formula  system  method  result
hydroxylated α-cristobalite SiO2(101) with 4.9 single silanols per nm²  reaction O-SiMe3* + MgCp2 → O-Mg(C5H5)* + Si(C5H5)Me3 (inhibitor's displacement; following O-H* + SiMe3(NMe2) → O-SiMe3* + HNMe2; the grafted Si is bonded to one O of the surface), 1.63 nm² surface cell  r2SCAN+rVV10  Mg-O internuclear distance across the new bond in the optimized product structure 1.86 Å
2×1-reconstructed silicon (100) surface with each dimer capped by one OH and one H, every OH at the same end along the row  reaction O-H* + MgCp2 → O-Mg(C5H5)* + CpH (first ligand exchange), 1.18 nm² supercell  r2SCAN+rVV10  post-reaction bond distance R(Mg-O) of the newly formed bond 1.88 Å